We ran r²SCAN on AuCrGeS3 (Cmcm) and found that its average net Bader charge per Au atom is 0.07 e, its average net Bader charge per Cr atom is 1.42 e, its average net Bader charge per Ge atom is 0.94 e and its average net Bader charge per S atom is -0.81 e. We ran r²SCAN on CoSF (P2/m, #10) and found that its average net Bader charge per Co atom is 1.15 e, its average net Bader charge per S atom is -0.38 e and its average net Bader charge per F atom is -0.77 e.